AlN (aluminum nitride), (O_N + V_Al) complex, charge 0, Cs symmetry; HSE06 at r²SCAN's lattice (remark: the ground state's spin is unsure); mean O–Al distance (defect O to 3 Al neighbours): 1.823 Å